Calculated properties

H-decorated •Ge≡Ge_3 center in the near-interface region of a GeO2/Ge(001) stack, Ge side of interface 2, d = 1.5 Å / r²SCAN (remark: one site in one model; this method missed its lab check) / Ge-H bond distance, charge state 0: 1.527 angstrom / harmonic Ge–H stretching wavenumber in charge state 0: 2118 cm-1 / anharmonic ν̃(Ge–H) stretch, charge state 0: 2049 cm-1 / harmonic ν(Ge-D) at q = 0: 1508 cm-1 / anharmonic Ge-D stretch wavenumber at charge state 0: 1473 cm-1